DFT results

With r²SCAN+rVV10, we obtain for a surface Co atom (bonded to 7 Si, and to 2 C of the adsorbate; 0.6 Å below the adsorbate-free surface's top heavy atom) beside intact adsorbed C2H2 on adsorbate-free CoSi2(111) cut to expose an intact Si-Co-Si sandwich layer (coverage 0.91 per nm²) a length of the shortest cobalt–silicon bond of 2.26 Å, a longest Co–Si bond length of 2.41 Å and a surface–adsorbate Co–C bond length of 2.08 Å.